PBEsol gives Li2MgIrO4 (P2/m) a density of states within about 0.4 eV of the Fermi energy of 0.467 states/eV per atom, a spin polarisation of the electronic states near the Fermi level of -14.27 % and a maximum site-projected spin moment of 0.283 μ_B.
HSE06 gives neutral antisite Au on the Ge sublattice (AuGe) (next to 2 Au and 1 Ge) in Ba4Au5Ge3 (Cm) (36-site supercell) a density of states within about 0.4 eV of the Fermi energy of 0.301 states/eV per atom.
r2SCAN gives Ag substituting for In in CaIn2 (P63/mmc) (8.33% Ag) a density of states within about 0.4 eV of the Fermi energy of 0.282 states/eV per atom.
r2SCAN predicts that PbSi4 (Imm2) has a density of states within about 0.4 eV of the Fermi energy of 0.079 states/eV per atom.
PBEsol gives Co3Pd (P-6m2) a density of states within about 0.4 eV of the Fermi energy of 0.999 states/eV per atom, a spin polarisation of the electronic states near the Fermi level of -59.28 % and a maximum site-projected spin moment of 1.729 μ_B.
r2SCAN predicts that a neutral Ga monovacancy (VGa) in TiGaF6 (R-3) (32-site supercell) (remark: doubtful: the run may have ended in a false, metastable or unconverged electronic or spin state) has a density of states within about 0.4 eV of the Fermi energy of 0.305 states/eV per atom and a spin polarisation of the electronic states near the Fermi level of 41.63 %.
HSE06 gives a Co-on-Ni substitution (CoNi) in ZrIr2Ni (P4/mmm) (1 of 8 replaced) a density of states within about 0.4 eV of the Fermi energy of 0.525 states/eV per atom.
HSE06 gives a Pt-on-Ru substitution (PtRu) (site 1 of 4) in Ru4Rh (P-3m1) (x_Pt = 4.17%) a density of states within about 0.4 eV of the Fermi energy of 0.728 states/eV per atom.